DFT results

DD-PBE0 on HSE06 geometries run on wurtzite AlN, lithium–scandium defect pair (Li_Al–Sc_Al), charge +1, spin 3/2, about Cs symmetry, nucleus: Sc with 4 N at 2.03 to 2.08 Å, part of the defect, 3.02 Å from the atom with the most spin (remark: not checked against measurements) finished: nuclear quadrupole coupling constant of ⁴⁵Sc = -10.7 MHz
DD-PBE0 on HSE06 geometries run on o-HfO₂ (#29), fluorine–scandium defect pair (F_O–Sc_Hf), charge -1, spin 1/2, on the O site with 3 Hf at a mean 2.10 Å, about C1 symmetry, nucleus: Sc with 6 O at 2.11 to 2.36 Å and 1 F at 2.14 Å, part of the defect, 3.89 Å from the atom with the most spin (remark: not checked against measurements; this charge is never the stable one; the electron may be partly the host's own) finished: nuclear quadrupole coupling constant of ⁴⁵Sc = 13.6 MHz
r2SCAN on HSE06 geometries run on ordered Hf₀.₅Zr₀.₅O₂ (#7), carbon–scandium defect pair (C_O–Sc_Hf), polar orthorhombic phase, Hf and Zr in alternate (001) planes, charge 0, spin 1/2, on the O site with 2 Hf and 1 Zr at a mean 2.11 Å, about C1 symmetry, nucleus: Sc with 6 O at 2.03 to 2.28 Å and 1 C at 2.26 Å, part of the defect, 2.26 Å from the atom with the most spin (remark: not checked against measurements; this charge is never the stable one) finished: nuclear quadrupole coupling constant of ⁴⁵Sc = 24.7 MHz